* InGaZnO4 in the amorphous state, In atom (bonded to 6 O at 2.12 to 2.32 Å), defect-free, quenched sample 8: HSE06 on r2SCAN geometries (remark: such values missed their lab check, which had only other elements; a learned potential made the glass) ¹¹⁵In C_Q 103 MHz
* amorphous oxide of In and Zn in the atomic ratio 5:1, In atom (bonded to 5 O; to 6 O without the defect; 2.71 Å from the defect) at an O vacancy holding one H (charge -1; as H on metal; the missing O was bonded to 3 In; nearest metals In at 1.9 Å, In at 2.0 Å, In at 2.4 Å, In at 2.7 Å and Zn at 4.0 Å): HSE06 on r2SCAN geometries (remark: such values missed their lab check, which had only other elements; a learned potential made the glass; the structure isn't a minimum in HSE06; it may ionize in a larger cell; metals trap two of the electrons, and in HSE06 such forms are almost never as stable as charge +1) ¹¹⁵In C_Q 247 MHz
* amorphous In-Ga-Zn oxide (In:Ga:Zn = 5:1:6), In atom (bonded to 4 O; to 5 O without the defect; 2.54 Å from the defect) at an O vacancy holding one H (charge +1; as H on metal; the missing O was bonded to 2 In and 2 Zn; nearest metals Zn at 2.0 Å, In at 2.3 Å, Zn at 2.4 Å, In at 2.5 Å and Zn at 2.9 Å): LAK on r2SCAN geometries (remark: such values missed their lab check, which had only other elements; a learned potential made the glass) ¹¹⁵In C_Q 347 MHz
* In-Ga-Zn oxide (amorphous, 4:1:1 metal atomic ratio), In atom (bonded to 5 O at 2.04 to 2.26 Å), defect-free, quenched sample 1: LAK on r2SCAN geometries (remark: such values missed their lab check, which had only other elements; a learned potential made the glass) ¹¹⁵In C_Q 224 MHz
* In2O3 in the amorphous state, In atom (bonded to 5 O; 3.97 Å from the defect) at an O vacancy holding one H (charge +1; as H on metal; the missing O was bonded to 3 In; nearest metals In at 2.1 Å, In at 2.3 Å, In at 3.1 Å, In at 3.7 Å and In at 3.9 Å): DFT-r2SCAN (remark: such values missed their lab check, which had only other elements; a learned potential made the glass; includes a lasting rearrangement of the glass) ¹¹⁵In C_Q 286 MHz, asymmetry ηQ of the quadrupole coupling tensor 0.87
* amorphous oxide of In and Ga in the atomic ratio 3:1, In atom (bonded to 6 O; to 5 O without the defect; 3.92 Å from the defect) at interstitial H (charge -1; as H on metal; nearest metals Ga at 1.5 Å, In at 2.3 Å, In at 2.5 Å, In at 3.3 Å and Ga at 3.4 Å): DFT-r2SCAN (remark: such values missed their lab check, which had only other elements; a learned potential made the glass; usually not the lowest form at this charge; includes a lasting rearrangement of the glass) ¹¹⁵In C_Q -291 MHz, asymmetry ηQ of the quadrupole coupling tensor 0.39
* amorphous In-Ga-Zn oxide (In:Ga:Zn = 10:1:1), In atom (neighbours O at 2.19, 2.20, 2.24, 2.24 and 2.24 Å; H at 1.85 Å; nearest metal In at 3.28 Å; 1.85 Å from the defect) at interstitial H (charge -1; as H on metal; nearest metals In at 1.9 Å, In at 2.3 Å, In at 2.9 Å, Ga at 3.1 Å and Ga at 3.4 Å): DFT-r2SCAN (remark: such values missed their lab check, which had only other elements; a learned potential made the glass; usually not the lowest form at this charge) ¹¹⁵In C_Q 233 MHz, asymmetry ηQ of the quadrupole coupling tensor 0.79
* amorphous In-Ga-Zn oxide (In:Ga:Zn = 2:1:1), In atom (bonded to 6 O; 3.76 Å from the defect) at an O vacancy (charge +2; the missing O was bonded to 1 In, 1 Ga and 1 Zn; nearest metals Ga at 2.1 Å, Zn at 2.1 Å, In at 2.3 Å, In at 3.7 Å and In at 3.8 Å): LAK on r2SCAN geometries (remark: such values missed their lab check, which had only other elements; a learned potential made the glass; the sign means little, as η is near 1) ¹¹⁵In C_Q 86 MHz